First-principles data

With DFT-r2SCAN, we obtain for Ag1 Ga2 Sr8 (C2/m, No. 12) a field gradient Vzz (Ag) of 3.92 ×10²¹ V/m², a field gradient's asymmetry (Ag) of 0.81, a field gradient Vzz (Ga) of -4.68 ×10²¹ V/m², a field gradient's asymmetry (Ga) of 0.59, a quadrupole coupling size (Ga) of 19.4 MHz and a highest NQR line (Ga) of 10.2 MHz.

With r²SCAN+rVV10, we obtain for Na3Y2BiSe6 (C2/m) a hole mass (at 7° from a) of 0.86 m_e, a hole mass (along b) of 1.1 m_e and a hole mass (at 7° from the normal to the ab plane) of 5.4 m_e.

Calculations on Ca2PdPtSn4 (Amm2) with DFT-r2SCAN yield a permittivity at 633 nm (ε1) of 2.1 and a permittivity at 633 nm (ε2) of 18.

With r²SCAN+rVV10, we obtain for As1 La6 P5 (C2/m, No. 12) an elastic constant (C11) of 137 GPa, an elastic constant (C12) of 40.7 GPa, an elastic constant (C13) of 53.1 GPa, an elastic constant (C22) of 137 GPa, an elastic constant (C23) of 53.2 GPa and an elastic constant (C33) of 125 GPa.